r2SCAN on r2SCAN+rVV10 geometries predicts that a surface Cu atom (bonded to 9 Cu, and to Si of the adsorbate; level with the adsorbate-free surface's top heavy atom) beside reacted SiMeCl3 (split into CH3Cl2Si (on Cu) and Cl (on Cu)) on bare Cu(111) (coverage 1.14 per nm²) (remark: other products may be lower) has a Bader charge on Cu in the ground state of -0.22 e and a final-state partial charge on Cu from Bader analysis, including the charge of the core hole of 0.32 e.